At the r2SCAN shifted to the HSE06 gap level, Li3BaP2 (space group C2/m) shows a n(589 nm) for E ⊥ bc of 3.05, a nb(589 nm) of 3.10 and a refractive index along the c axis at 589 nm of 3.15.
According to r2SCAN+rVV10 shifted to the HSE06 gap, C8H3BrO4Zn (space group P21/c) has a refractive index at 589 nm in a direction 33° from the a axis of 1.70, a nb(589 nm) of 1.89 and a refractive index at 589 nm at 40° to the c axis of 2.07.
At the r2SCAN+U shifted to the HSE06 gap level, AgCr(SO4)2 (space group C2/m) shows a refractive index at 589 nm in a direction 35° from the a axis of 1.77, a principal refractive index at 589 nm approximately along b* of 1.77 and a refractive index at 589 nm at 34° to the c axis of 1.81.
According to r2SCAN+rVV10 shifted to the HSE06 gap, Pb3O2Br2 (space group Pnma) has a refractive index for 589 nm light polarised parallel to the a-axis of 2.42, a nb(589 nm) of 2.36 and a refractive index along the c axis at 589 nm of 2.39.
According to r2SCAN shifted to the HSE06 gap, SrPtP2O7 (space group Imma) has a refractive index for 589 nm light polarised parallel to the a-axis of 1.95, a nb(589 nm) of 1.78 and a refractive index along the c axis at 589 nm of 1.80.
At the r2SCAN+rVV10 shifted to the HSE06 gap level, RbNa(NH2)2 (space group Pnma) shows a refractive index for 589 nm light polarised parallel to the a-axis of 1.64, a nb(589 nm) of 1.64 and a refractive index along the c axis at 589 nm of 1.65.
According to r2SCAN+U shifted to the HSE06 gap, CrNb3(PO4)6 (space group R3) has an ordinary index no at 589 nm (E ⊥ c) of 1.84 and a refractive index along the c axis at 589 nm of 1.82.
According to r2SCAN+rVV10 shifted to the HSE06 gap, Tl2Cd(CO3)2 (space group R-3m) has an ordinary index no at 589 nm (E ⊥ c) of 2.06 and a refractive index along the c axis at 589 nm of 1.84.
According to r2SCAN+U shifted to the HSE06 gap, FrCoAlF6 (space group Imma) has a refractive index for 589 nm light polarised parallel to the a-axis of 1.51, a nb(589 nm) of 1.52 and a refractive index along the c axis at 589 nm of 1.51.
At the r2SCAN shifted to the HSE06 gap level, Ga4GeS7 (space group Pc) shows a nb(589 nm) of 2.45, a refractive index for 589 nm light polarised parallel to the a-axis of 2.47 and a n(589 nm, E ⊥ ab) of 2.55.
According to r2SCAN shifted to the HSE06 gap, wadeite-type K2HfSi3O9 has an ordinary index no at 589 nm (E ⊥ c) of 1.63 and a refractive index along the c axis at 589 nm of 1.65.
At the r2SCAN+U shifted to the HSE06 gap level, RbTi4O8 (space group Cm) shows a refractive index at 589 nm approximately along c* of 1.48, a refractive index n at 18° from [010] (λ = 589 nm) of 2.10 and a refractive index at 589 nm in a direction 20° from the a axis of 2.12.
According to r2SCAN+rVV10 shifted to the HSE06 gap, CsPb2NpCl8 (space group P-1) has a refractive index n at 24° from [010] (λ = 589 nm) of 1.85, a refractive index at 589 nm at 16° to the c axis of 1.92 and a refractive index at 589 nm in a direction 25° from the a axis of 1.96.
At the r2SCAN shifted to the HSE06 gap level, Sr2BiVO6 (space group Cmc21) shows a refractive index for 589 nm light polarised parallel to the a-axis of 2.01, a nb(589 nm) of 1.96 and a refractive index along the c axis at 589 nm of 2.08.
At the r2SCAN shifted to the HSE06 gap level, Ba2CuF6 (space group C2/m) shows a nb(589 nm) of 1.55, a refractive index at 589 nm at 23° to the c axis of 1.55 and a refractive index at 589 nm in a direction 23° from the a axis of 1.58.
According to r2SCAN shifted to the HSE06 gap+SOC, TlPb8O4Br9 (space group P4/n) has an ordinary index no at 589 nm (E ⊥ c) of 2.44 and a refractive index along the c axis at 589 nm of 2.40.
At the r2SCAN shifted to the HSE06 gap level, 6H-Ba3LuRu2O9 shows an ordinary index no at 589 nm (E ⊥ c) of 2.15 and a refractive index along the c axis at 589 nm of 3.04.
At the r2SCAN shifted to the HSE06 gap level, NaLi3ZnTeO6 (space group C2) shows a refractive index at 589 nm approximately along c* of 1.77, a nb(589 nm) of 1.80 and a refractive index at 589 nm in a direction 4° from the a axis of 1.81.
At the r2SCAN+rVV10 shifted to the HSE06 gap level, MnGeOSe (space group P4/nmm) shows an ordinary index no at 589 nm (E ⊥ c) of 3.34 and a refractive index along the c axis at 589 nm of 3.33.
At the r2SCAN+U shifted to the HSE06 gap level, Ca2MnNpO6 (space group R-3) shows an ordinary index no at 589 nm (E ⊥ c) of 2.84 and a refractive index along the c axis at 589 nm of 2.82.
At the r2SCAN shifted to the HSE06 gap level, SrMgGe (space group Pnma) shows a refractive index for 589 nm light polarised parallel to the a-axis of 4.39, a nb(589 nm) of 4.53 and a refractive index along the c axis at 589 nm of 4.65.
According to r2SCAN+rVV10 shifted to the HSE06 gap, C14H28CdN2O12S2 (space group P-1) has a refractive index at 589 nm at 48° to the c axis of 1.53, a refractive index at 589 nm in a direction 15° from the a axis of 1.71 and a refractive index at 589 nm at 47° to the c axis of 1.72.
At the r2SCAN shifted to the HSE06 gap+SOC level, GeSbTe3 (space group R-3) shows an ordinary index no at 589 nm (E ⊥ c) of 4.52 and a refractive index along the c axis at 589 nm of 4.61.
According to r2SCAN shifted to the HSE06 gap, Li2NdTmSe4 (space group P2/m) has a refractive index nearly perpendicular to (100) at a wavelength of 589 nm of 2.57, a nb(589 nm) of 2.72 and a refractive index at 589 nm at 3° to the c axis of 2.74.